{"formula": "KTlCu2Cl4", "sg": "I222", "xc": "r²SCAN+rVV10", "energy separation between the two highest valence bands [eV]": 0.46}
{"formula": "Zr₂ScCaN₄", "sg": "Imma", "xc": "DFT-r2SCAN", "interband imaginary permittivity ε″ at 0.5 eV": 1.8, "interband imaginary permittivity ε″ at 0.75 eV": 0.55, "interband imaginary permittivity ε″ at 1 eV": 0.47, "interband imaginary permittivity ε″ at 1.25 eV": 1.9, "interband imaginary permittivity ε″ at 1.5 eV": 0.62, "interband imaginary permittivity ε″ at 2 eV": 0.26}
{"formula": "AgTe₂", "sg": "P6₃/mmc", "xc": "r²SCAN+rVV10", "intraband plasma frequency [eV]": 3.90, "square root of the mean-square Fermi velocity [×10⁵ m/s]": 6.19, "electrical resistivity times electron MFP [×10⁻¹⁶ Ω m²]": 20.6, "plasma frequency along the direction where it is lowest [eV]": 3.76, "maximum plasma frequency [eV]": 4.17, "ρ × λ (best axis) [×10⁻¹⁶ Ω m²]": 18.2}
{"formula": "Pt₂BaP₂", "sg": "I4/mmm", "xc": "DFT-r2SCAN", "enthalpy of formation [eV atom⁻¹]": -0.92}